DFT results

Compound  Case  Functional  Remark  Stable charge with the Fermi level at the VBM of monolayer WS2 [e]  Stable charge with the Fermi level at the CBM of monolayer WS2 [e]
interstitial O near the interface of amorphous HfO2 on monolayer WS2  0.1 Å into the monolayer WS2 from interface 1, bonded to 1 S at charge 0, bonded to 1 H + 1 Hf at charge -2  r2SCAN+rVV10  one site in one model; shallow levels aren't counted; the defect moves or rebonds away from this site  0.00  -2